Calculated properties

According to hybrid DFT (HSE06), AcNbO4 in I-4, tetragonal has a calculated smallest direct band-gap energy E_g,dir of 5.80 eV.
At the hybrid DFT (HSE06) level, Ca3SnTe4 in Cmmm shows a calculated smallest direct band-gap energy E_g,dir of 2.33 eV, a D_calc of 4.75 g/cm³ and an energy relative to competing phases of 26 meV atom⁻¹.
At the hybrid DFT (HSE06) level, Hf2N2Po in P-4m2, tetragonal shows a calculated smallest direct band-gap energy E_g,dir of 0.48 eV and a calculated electronic band gap E_g with SOC included of 0.41 eV.
At the hybrid DFT (HSE06) level, CaYAlGeO6 in Ibca, orthorhombic shows a calculated smallest direct band-gap energy E_g,dir of 5.45 eV and a calculated electronic band gap E_g with SOC included of 5.43 eV.
At the hybrid DFT (HSE06) level, Na11LiNb4O15(O2) in Cm, monoclinic shows a calculated smallest direct band-gap energy E_g,dir of 5.03 eV and a D_calc of 3.72 g/cm³.
According to DFT (r2SCAN), NaAlO2 in P63/mmc, hexagonal has a calculated smallest direct band-gap energy E_g,dir of 5.80 eV.
At the hybrid DFT (HSE06) level, MgBe3SiN4 in P21/m shows a calculated smallest direct band-gap energy E_g,dir of 4.33 eV.
At the hybrid DFT (HSE06) level, Na2SnS3 in C2/m, monoclinic shows a calculated smallest direct band-gap energy E_g,dir of 2.77 eV and a calculated electronic band gap E_g with SOC included of 2.61 eV.
According to r2SCAN+U+rVV10, Cu2Ti5O12 in P-1, triclinic has a calculated smallest direct band-gap energy E_g,dir of 2.00 eV.
According to hybrid DFT (HSE06), Y3Ga3Mo2O12 in Ia-3d, cubic has a calculated smallest direct band-gap energy E_g,dir of 2.52 eV and a calculated electronic band gap E_g with SOC included of 2.51 eV.
According to hybrid DFT (HSE06), Ca3TeSeS in P63mc has a calculated smallest direct band-gap energy E_g,dir of 3.05 eV and a calculated electronic band gap E_g with SOC included of 1.87 eV.
According to hybrid DFT (HSE06), Hf2GeSeS4 in P3m1 has a calculated smallest direct band-gap energy E_g,dir of 1.80 eV, a calculated electronic band gap E_g with SOC included of 1.21 eV, a D_calc of 4.92 g/cm³ and an energy relative to competing phases of 20 meV atom⁻¹.
According to hybrid DFT (HSE06), Ca5O(PO4)3 in P63/m, hexagonal has a calculated smallest direct band-gap energy E_g,dir of 3.39 eV.
According to hybrid DFT (HSE06), InGa2N3 in Cmc21, orthorhombic has a calculated smallest direct band-gap energy E_g,dir of 2.19 eV and a D_calc of 6.52 g/cm³.
At the hybrid DFT (HSE06) level, BiSbF8 in P-1 shows a calculated smallest direct band-gap energy E_g,dir of 6.13 eV, a calculated electronic band gap E_g with SOC included of 5.54 eV, a D_calc of 4.87 g/cm³ and an energy relative to competing phases of -54 meV atom⁻¹.
According to hybrid DFT (HSE06), InAlO3 in C2/m, monoclinic has a calculated smallest direct band-gap energy E_g,dir of 4.47 eV, a D_calc of 5.36 g/cm³ and an energy relative to competing phases of 33 meV atom⁻¹.